Relaxed structures from a DFT study of Fe on Mg's site in Mg3CdTe4 (P-43m)

They can include metastable forms and reference structures, such as a clean host or a free molecule. Learned potentials proposed many of the starting structures, and made any amorphous part.

A periodic cell (Cd6FeMg17Te24, charge -1, net moment 3 μB), relaxed in HSE06:
48
Lattice="6.4584 -6.4584 6.4584 6.4584 -6.4584 -6.4584 6.4584 12.9167 0" pbc="T T T"
Cd 6.524 -6.411 -6.417
Te 8.045 -4.76 -4.754
Te 11.282 -1.633 -4.828
Te 8.087 1.623 -4.83
Te 11.294 4.828 -4.83
Mg 9.656 -6.435 -3.256
Fe 6.461 -3.233 -3.227
Mg 9.647 -0.036 -3.207
Mg 12.929 3.233 -3.231
Mg 9.734 6.489 -3.207
Te 4.88 -4.761 -1.7
Te 8.044 -1.704 -1.701
Te 11.288 -11.289 -1.625
Te 8.102 -8.099 -1.625
Te 11.281 -4.837 -1.626
Te 1.639 -1.629 -1.628
Te 14.555 -1.643 -1.641
Te 4.819 1.631 -1.624
Te 11.281 1.624 -1.647
Te 8.103 4.824 -1.65
Cd 6.426 -6.411 -0.058
Cd 6.496 -0.059 -0.057
Mg 9.727 -9.657 0.032
Cd 12.858 -6.513 0.042
Mg 3.274 -3.249 -0.036
Mg 9.646 -3.217 -0.034
Mg 16.149 -3.233 0.013
Cd 12.917 -0.003 -0.001
Mg 3.195 3.195 0.029
Mg 9.69 3.224 -0.002
Cd 6.468 6.448 -0.002
Te 8.094 -4.837 1.633
Te 4.823 -1.627 1.633
Te 11.274 -1.642 1.625
Te 8.085 1.625 1.62
Te 14.556 1.627 1.63
Te 11.292 4.827 1.62
Te 8.105 8.093 1.624
Te 11.335 -8.16 1.707
Mg 9.721 -6.486 3.201
Mg 6.459 -3.232 3.223
Mg 12.908 -3.243 3.229
Mg 9.679 -0.005 3.225
Mg 6.447 3.211 3.227
Mg 12.931 3.24 3.225
Mg 9.702 6.459 3.226
Te 8.091 -1.633 4.83
Te 11.287 1.634 4.819

A periodic cell (Cd6FeMg17Te24, charge +1, net moment 5 μB), relaxed in DD-RSH-CAM with forces of up to 0.12 eV/Å left:
48
Lattice="6.4584 -6.4584 6.4584 6.4584 -6.4584 -6.4584 6.4584 12.9167 0" pbc="T T T"
Te 8.031 -4.776 -4.759
Te 11.308 -1.656 -4.809
Te 8.092 1.648 -4.795
Te 11.288 4.805 -4.795
Mg 9.706 -0.006 -3.267
Mg 9.674 6.459 -3.267
Mg 9.694 -6.473 -3.187
Fe 6.46 -3.232 -3.226
Mg 12.933 3.19 -3.231
Te 4.886 -4.766 -1.691
Te 8.034 -1.696 -1.691
Te 11.303 -4.848 -1.626
Te 14.571 -1.651 -1.64
Te 11.277 1.607 -1.646
Te 4.806 1.662 -1.624
Te 8.105 4.839 -1.648
Te 14.575 4.789 -1.627
Cd 6.503 -6.486 0.003
Cd 12.986 -6.45 -0.006
Mg 9.704 -3.271 -0.004
Mg 3.215 -3.194 -0.004
Mg 16.151 -3.234 0.009
Cd 6.418 0.018 0.005
Cd 12.932 -0.014 -0.015
Cd 19.315 -0.018 -0.007
Mg 9.69 3.223 -0.03
Mg 16.148 3.182 0.014
Mg 3.232 3.269 0.015
Cd 6.454 6.458 -0.013
Te 8.11 -4.835 1.637
Te 4.807 -1.629 1.639
Te 11.264 -1.639 1.605
Te 8.11 1.612 1.601
Te 14.53 1.649 1.649
Te 11.267 4.839 1.601
Te 8.115 8.09 1.607
Te 11.347 -8.146 1.7
Mg 6.461 -3.232 3.222
Mg 12.903 -3.196 3.226
Mg 9.7 -0.001 3.217
Mg 6.496 3.2 3.227
Mg 12.881 3.251 3.226
Mg 9.68 6.454 3.218
Mg 9.685 -6.447 3.269
Te 8.079 -8.076 4.828
Te 4.819 -4.818 4.808
Te 8.105 -1.648 4.808
Te 11.27 1.639 4.821

A periodic cell (Cd6FeMg17Te24, net moment 4 μB), relaxed in DD-RSH-CAM:
48
Lattice="6.4584 -6.4584 6.4584 6.4584 -6.4584 -6.4584 6.4584 12.9167 0" pbc="T T T"
Cd 6.457 -6.457 -6.452
Te 8.084 -4.822 -4.799
Te 11.293 -1.642 -4.818
Te 8.092 1.644 -4.815
Te 11.287 4.809 -4.814
Mg 9.687 -6.466 -3.218
Fe 6.459 -3.232 -3.227
Mg 9.69 -0.003 -3.241
Mg 12.932 3.212 -3.232
Mg 9.689 6.456 -3.24
Te 4.834 -4.821 -1.655
Te 8.087 -1.643 -1.656
Te 11.289 -4.83 -1.635
Te 14.564 -1.646 -1.642
Te 11.283 1.625 -1.644
Te 4.813 1.651 -1.625
Te 8.099 4.821 -1.645
Te 14.568 4.799 -1.628
Mg 9.7 -9.701 0.017
Cd 6.465 -6.463 -0.013
Cd 12.926 -6.467 0.005
Mg 3.238 -3.222 -0.012
Mg 9.681 -3.242 -0.012
Mg 16.15 -3.233 0.006
Cd 6.456 -0.007 -0.013
Cd 12.923 -0.01 -0.01
Mg 3.221 3.237 0.017
Mg 9.691 3.223 -0.014
Cd 6.462 6.454 -0.009
Te 8.1 -4.829 1.637
Te 4.818 -1.635 1.638
Te 11.271 -1.64 1.619
Te 8.102 1.628 1.62
Te 14.545 1.634 1.64
Te 11.276 4.823 1.62
Te 8.109 8.09 1.621
Te 11.293 -8.099 1.66
Mg 9.691 -6.454 3.24
Mg 6.46 -3.232 3.227
Mg 12.904 -3.221 3.226
Mg 9.692 -0.001 3.22
Mg 6.472 3.214 3.225
Mg 12.907 3.237 3.225
Mg 9.69 6.454 3.221
Te 8.092 -8.093 4.821
Te 8.103 -1.639 4.814
Te 11.277 1.636 4.819
Te 11.278 8.091 4.816

A periodic cell (Cd6FeMg17Te24, charge -1, net moment 3 μB), relaxed in DD-RSH-CAM:
48
Lattice="6.4584 -6.4584 6.4584 6.4584 -6.4584 -6.4584 6.4584 12.9167 0" pbc="T T T"
Cd 6.52 -6.419 -6.423
Te 8.073 -4.78 -4.775
Te 11.283 -1.635 -4.825
Te 8.092 1.63 -4.827
Te 11.288 4.822 -4.827
Mg 9.664 -6.44 -3.255
Fe 6.461 -3.233 -3.226
Mg 9.657 -0.028 -3.209
Mg 12.927 3.233 -3.231
Mg 9.724 6.481 -3.208
Te 4.849 -4.783 -1.68
Te 8.074 -1.682 -1.681
Te 8.102 4.816 -1.65
Te 8.103 -8.104 -1.633
Te 11.28 -4.83 -1.631
Te 1.642 -1.635 -1.634
Te 14.557 -1.647 -1.644
Te 4.82 1.636 -1.63
Te 11.28 1.631 -1.647
Te 17.74 1.63 -1.631
Cd 6.427 -6.419 -0.051
Cd 6.495 -0.051 -0.05
Mg 9.719 -9.66 0.026
Cd 12.863 -6.506 0.035
Mg 3.265 -3.249 -0.029
Mg 9.655 -3.217 -0.026
Mg 16.149 -3.233 0.011
Cd 12.917 -0.004 -0.002
Mg 3.203 3.197 0.024
Mg 9.69 3.224 -0.002
Cd 6.467 6.449 -0.004
Te 8.095 -4.83 1.636
Te 4.822 -1.634 1.636
Te 11.275 -1.643 1.632
Te 8.092 1.632 1.626
Te 14.556 1.629 1.634
Te 11.286 4.82 1.626
Te 8.105 8.093 1.632
Te 11.307 -8.141 1.686
Mg 9.714 -6.48 3.203
Mg 6.459 -3.232 3.225
Mg 12.909 -3.242 3.227
Mg 9.681 -0.003 3.225
Mg 6.448 3.213 3.226
Mg 12.93 3.238 3.226
Mg 9.7 6.457 3.227
Te 8.098 -1.636 4.824
Te 11.282 1.637 4.816
